When Sc₂PdCu (Fm3̄m) is calculated with r²SCAN, the absorption of a small sphere in water (400 to 700 nm) is 29 μm²/μm³ and the absorption of a small sphere in water (700 to 1350 nm) is 7.6 μm²/μm³. When Ti5Si2Bi (I4/mcm) is calculated with r²SCAN, the absorption of a small sphere in water (400 to 700 nm) is 15 μm²/μm³ and the absorption of a small sphere in water (700 to 1350 nm) is 6.2 μm²/μm³.